Computed values

GGA-PBEsol predicts that the cesium vanadium antimonide CsVSb (P4/nmm, #129) has a formation energy of -0.08 eV atom⁻¹.